Calculated properties

HfPdCu (1 1 0) in No. 107, 11.9 Å thin film by HSE06 hybrid DFT (remark: doubtful: it includes the strain energy of another functional's geometry) => surface energy 1.70 J/m²
Mg4GaSn in P4/mmm, (101) surface, 3.8 Å film by SevenNet-l3i5 (machine-learned potential) => surface energy 0.48 J/m²